Task: estimate the DFT-PBEsol result for orthorhombic ordered W₀.₅Mo₀.₅N (Pmm2) (uniaxial [100] strain of +2%).
Answer: volume per atom 10.1 Å³/atom

Q: What does rSCAN give for Si3Ge5 (P-43m)?
A: The volume per atom is 21.7 Å³/atom.

Task: estimate the r2SCAN+D3(BJ)-ATM result for TaZrS3Te (P3m1).
Answer: volume per atom 22.6 Å³/atom

Task: estimate the DFT (LDA) result for CoAl7 (Pmmm) (+1.5% biaxial strain in the (001) plane).
Answer: volume per atom 14.5 Å³/atom

Task: estimate the SevenNet-0 (machine-learned potential) result for monoclinic NiCoMn₂ (P2/m) (+2.4% (001) biaxial strain).
Answer: volume per atom 11.0 Å³/atom

Task: estimate the DFT-PBE result for cubic HgMoTa₂ (Fm3̄m) (pressure: 12 GPa).
Answer: volume per atom 17.1 Å³/atom

Q: What does PET-MAD-S 1.6 (machine-learned potential) give for tetragonal NbTiCaBaO₆ (P4mm)?
A: The volume per atom is 12.7 Å³/atom.

Q: What does r2SCAN+rVV10 give for 2H-AlP?
A: The volume per atom is 20.5 Å³/atom.